Task: estimate the PBEsol result for tetragonal silver zinc aluminum sulfide (AgZn2AlS4) (#121) (on the lattice of NaZn2AlS4).
Answer: static dielectric constant κ 9.5

Task: estimate the WC result for trigonal strontium zinc cadmium fluoride (SrZnCdF6) (#149).
Answer: transverse sound velocity v_t of the polycrystalline aggregate 2.193 km/s and Debye temperature from elastic constants 295.4 K